Crystal	Symmetry	Theory	Remark	Formation energy [eV per atom]
tetragonal intermetallic Zr2ZnIn	P4/mmm	MS-PBEl	doubtful: it includes the strain energy of another functional's geometry	-0.35